Simulation summary

| Crystal | Space group | Method | Onset of strong absorption (10 per μm) [eV] | Reflectance at 589 nm [%] | Refractive index at 589 nm | Extinction coefficient at 589 nm | Refractive index at 193 nm | Extinction coefficient at 193 nm |
|---|---|---|---|---|---|---|---|---|
| CsK$_{3}$H$_{4}$S$_{2}$Se$_{2}$ | P1, no. 1 | PBE0 | 5.531 | 6.805 | 1.706 | 0.000 | 2.018 | 0.662 |
| ZnAlNO | Pca2$_{1}$, no. 29 | N12-SX | 4.912 | 10.28 | 1.944 | 0.000 | 2.175 | 0.336 |
| SiN$_{2}$ | Pa$\bar{3}$, no. 205 | HSE06 | 7.877 | 13.68 | 2.174 | 0.000 | 2.480 | 0.000 |
| SrBiCuS3 | Cmcm | DD-RSH-CAM | 3.169 | 24.02 | 2.923 | 0.000 | 2.253 | 2.625 |
| Cs2CdTiO4 | I-4 | BEEF-vdW | 3.980 | 10.79 | 1.978 | 0.000 | 1.833 | 0.894 |
| Bi$_{4}$Y$_{3}$InO$_{12}$ | P1, no. 1 | PBEsol | 3.255 | 20.35 | 2.644 | 0.000 | 2.122 | 1.584 |
| SrTeV2O8 | C2/m | HSE06 | 2.951 | 16.29 | 2.353 | 0.000 | 2.334 | 0.882 |
| K3AgH4 | Imm2 | PBEsol | 2.802 | 16.61 | 2.376 | 0.016 | 1.141 | 0.904 |